First-principles data

NiPt2Zn (P4/mmm); r2SCAN; maximum local magnetic moment 0.89 μB; spontaneous magnetization 0.26 T; abs(P(EF)) 37 %